* Ga3Au4La (P4/mmm), neutral gold interstitial (Au_i), 32-atom cell, chemical potentials of the pure elements: HSE06 (remark: doubtful: it includes the strain energy of another functional's geometry) energy of formation -0.03 eV
* WZr2Ge2 (P4/mbm), tantalum on the zirconium site (Ta_Zr), 1 out of 12: PET-OMAD-S (machine-learned potential) substitution energy E_sub 1.19 eV
* Sn4Zn3AgCa2 (C222), bismuth on the tin site (Bi_Sn) (site 3 of 3), 1 out of 12: PBEsol substitution energy E_sub 0.32 eV
* Al3CuPd2La3(10-10) slab (P-62m), 6.3 Å thick layer: BLYP (remark: doubtful: it includes the strain energy of another functional's geometry) surface formation energy 0.85 J/m²